Computed values

Pb4Cu(SO4)2(OH)6 (P-1, #2) by r2SCAN+U → μ0M 0.035 T